At the r2SCAN level, calcium magnesium tungstate [P21/c, No. 14] (at T = 300 K) shows a κL along a in a single 100 nm grain of 3.7 W/mK, a grain-interior phonon thermal conductivity parallel to b at 100 nm grain size of 3.4 W/mK and an intragranular κ_lat along the c axis (grain size 100 nm) of 3.8 W/mK.

According to r2SCAN, Mn11Pd21 [P4/mmm, No. 123] (at T = 600 K) (remark: metallic, and in good metals electrons carry most of the heat; the lattice part leaves out scattering by electrons, so may be too high) has a κL along a in a single 100 nm grain of 1.9 W/mK, a grain-interior phonon thermal conductivity parallel to b at 100 nm grain size of 1.9 W/mK and an intragranular κ_lat along the c axis (grain size 100 nm) of 2.1 W/mK.

According to r2SCAN, SrHf(BO3)2 [R-3, No. 148] (at T = 600 K) has a κL along a in a single 100 nm grain of 2.6 W/mK, a grain-interior phonon thermal conductivity parallel to b at 100 nm grain size of 2.6 W/mK and an intragranular κ_lat along the c axis (grain size 100 nm) of 1.5 W/mK.

At the r2SCAN level, Sr2PdSn2O8 [C2/m, No. 12] (at T = 600 K) shows a κL along a in a single 100 nm grain of 2.6 W/mK, a grain-interior phonon thermal conductivity parallel to b at 100 nm grain size of 3.9 W/mK and an intragranular κ_lat along the c axis (grain size 100 nm) of 3.8 W/mK.

According to r2SCAN, BeZnGe2As4 [I-4, No. 82] (at T = 300 K) has a κL along a in a single 100 nm grain of 10 W/mK, a grain-interior phonon thermal conductivity parallel to b at 100 nm grain size of 10 W/mK and an intragranular κ_lat along the c axis (grain size 100 nm) of 7.9 W/mK.

At the r2SCAN+rVV10 level, TlLuTe2 [R-3m] (at 300 K) shows a κL along a in a single 100 nm grain of 1.1 W/mK, a grain-interior phonon thermal conductivity parallel to b at 100 nm grain size of 1.1 W/mK and an intragranular κ_lat along the c axis (grain size 100 nm) of 0.80 W/mK.

At the r2SCAN+U level, Ba2Ni7F18 [P-1, No. 2] (at T = 300 K) shows a κL along a in a single 100 nm grain of 2.2 W/mK, a grain-interior phonon thermal conductivity parallel to b at 100 nm grain size of 2.3 W/mK and an intragranular κ_lat along the c axis (grain size 100 nm) of 2.4 W/mK.

According to r2SCAN+U, CuCoPdO4 [Imma, No. 74] (at T = 600 K) has a κL along a in a single 100 nm grain of 5.6 W/mK, a grain-interior phonon thermal conductivity parallel to b at 100 nm grain size of 6.0 W/mK and an intragranular κ_lat along the c axis (grain size 100 nm) of 5.3 W/mK.

At the r2SCAN level, Sr3MgGe2 [Ibam, No. 72] (at T = 600 K) shows a κL along a in a single 100 nm grain of 0.77 W/mK, a grain-interior phonon thermal conductivity parallel to b at 100 nm grain size of 0.71 W/mK and an intragranular κ_lat along the c axis (grain size 100 nm) of 0.78 W/mK.

At the r2SCAN level, Mg3ZnO4 [R-3m] (at 300 K) shows a κL along a in a single 100 nm grain of 12 W/mK, a grain-interior phonon thermal conductivity parallel to b at 100 nm grain size of 12 W/mK and an intragranular κ_lat along the c axis (grain size 100 nm) of 4.5 W/mK.

At the r2SCAN level, La2Zr2O5S2 [I4/mmm, No. 139] (at T = 600 K) shows a κL along a in a single 100 nm grain of 3.5 W/mK, a grain-interior phonon thermal conductivity parallel to b at 100 nm grain size of 3.5 W/mK and an intragranular κ_lat along the c axis (grain size 100 nm) of 1.4 W/mK.

At the r2SCAN+rVV10 level, YCu2ScTe4 [P2/m, No. 10] (at T = 300 K) shows a κL along a in a single 100 nm grain of 0.93 W/mK, a grain-interior phonon thermal conductivity parallel to b at 100 nm grain size of 1.8 W/mK and an intragranular κ_lat along the c axis (grain size 100 nm) of 1.1 W/mK.

According to r2SCAN, olivine Tm2ZnS4 (at T = 600 K) has a κL along a in a single 100 nm grain of 1.1 W/mK, a grain-interior phonon thermal conductivity parallel to b at 100 nm grain size of 1.5 W/mK and an intragranular κ_lat along the c axis (grain size 100 nm) of 1.4 W/mK.

According to r2SCAN, CaZnP [C2/m, No. 12] (at T = 300 K) has a κL along a in a single 100 nm grain of 4.3 W/mK, a grain-interior phonon thermal conductivity parallel to b at 100 nm grain size of 3.4 W/mK and an intragranular κ_lat along the c axis (grain size 100 nm) of 2.7 W/mK.

According to r2SCAN+U, CoFeGe2O6 [C2/c] (at 300 K) has a κL along a in a single 100 nm grain of 4.5 W/mK, a grain-interior phonon thermal conductivity parallel to b at 100 nm grain size of 4.1 W/mK and an intragranular κ_lat along the c axis (grain size 100 nm) of 6.5 W/mK.

According to r2SCAN, HP-potassium triborate (at T = 300 K) has a κL along a in a single 100 nm grain of 2.4 W/mK, a grain-interior phonon thermal conductivity parallel to b at 100 nm grain size of 2.6 W/mK and an intragranular κ_lat along the c axis (grain size 100 nm) of 3.3 W/mK.

According to r2SCAN, Ag2CdSiS4 [I-42m] (at 300 K) has a κL along a in a single 100 nm grain of 0.61 W/mK, a grain-interior phonon thermal conductivity parallel to b at 100 nm grain size of 0.61 W/mK and an intragranular κ_lat along the c axis (grain size 100 nm) of 0.41 W/mK.

At the r2SCAN level, IrSe2F [C2/m, No. 12] (at T = 300 K) shows a κL along a in a single 100 nm grain of 11 W/mK, a grain-interior phonon thermal conductivity parallel to b at 100 nm grain size of 5.2 W/mK and an intragranular κ_lat along the c axis (grain size 100 nm) of 8.7 W/mK.

According to r2SCAN, CdVO3Cl [Pnma, No. 62] (at T = 300 K) has a κL along a in a single 100 nm grain of 0.68 W/mK, a grain-interior phonon thermal conductivity parallel to b at 100 nm grain size of 3.2 W/mK and an intragranular κ_lat along the c axis (grain size 100 nm) of 1.2 W/mK.

According to r2SCAN, double perovskite La2ZnPtO6 (at T = 300 K) has a κL along a in a single 100 nm grain of 3.0 W/mK, a grain-interior phonon thermal conductivity parallel to b at 100 nm grain size of 2.6 W/mK and an intragranular κ_lat along the c axis (grain size 100 nm) of 3.1 W/mK.

At the r2SCAN+rVV10 level, ZnAl2Te2Se2 [C2, No. 5] (at T = 300 K) shows a κL along a in a single 100 nm grain of 4.0 W/mK, a grain-interior phonon thermal conductivity parallel to b at 100 nm grain size of 3.5 W/mK and an intragranular κ_lat along the c axis (grain size 100 nm) of 3.7 W/mK.

According to r2SCAN+U, Mg2MoO4 [P4122, No. 91] (at T = 600 K) has a κL along a in a single 100 nm grain of 4.9 W/mK, a grain-interior phonon thermal conductivity parallel to b at 100 nm grain size of 4.9 W/mK and an intragranular κ_lat along the c axis (grain size 100 nm) of 4.7 W/mK.

At the r2SCAN level, CuAu-ordered GaAlN2 [P-4m2, No. 115] (at T = 600 K) shows a κL along a in a single 100 nm grain of 34 W/mK, a grain-interior phonon thermal conductivity parallel to b at 100 nm grain size of 34 W/mK and an intragranular κ_lat along the c axis (grain size 100 nm) of 19 W/mK.

According to r2SCAN, CuO [I4/m] (at 600 K) has a κL along a in a single 100 nm grain of 4.4 W/mK, a grain-interior phonon thermal conductivity parallel to b at 100 nm grain size of 4.4 W/mK and an intragranular κ_lat along the c axis (grain size 100 nm) of 12 W/mK.